Computed values

optB88-vdW//rev-vdW-DF2 predicts that the reaction CF2* → CF* + F* on Mo(110) (remark: the same calculation in rev-vdW-DF2 missed its lab check; no saddle, as the path falls straight to the products) has a maximum energy along the proposed reaction path, relative to the adsorbed reactant of 0.04 eV.